formula, symmetry, system, theory, result, experiment
SrTi2ZrO6, "P4/mmm, no. 123", at 4 GPa, r2SCAN meta-GGA, average DOS within approximately ±0.2 eV of the Fermi level 0.481 states/eV per atom, -
Zn2SiO4 phase II, -, -, HSE06@PBE, computed lowest direct bandgap 4.747 eV, "Zn2SiO4 (willemite, R-3): band gap 5.4 eV"